According to DFT (r2SCAN), In₂HgCu₂S₅ (space group Cm) (temp. 300 K) has a lattice thermal conductivity within one 100 nm grain (a) of 0.70 W/(m K), a lattice thermal conductivity within one 100 nm grain (b) of 1.8 W/(m K) and a lattice thermal conductivity within one 100 nm grain (c) of 0.80 W/(m K).
At the DFT (r2SCAN) level, ZnBeS2 (space group P3m1) (at 600 K) shows a lattice thermal conductivity within one 100 nm grain (a) of 7.7 W/(m K), a lattice thermal conductivity within one 100 nm grain (b) of 7.7 W/(m K) and a lattice thermal conductivity within one 100 nm grain (c) of 4.4 W/(m K).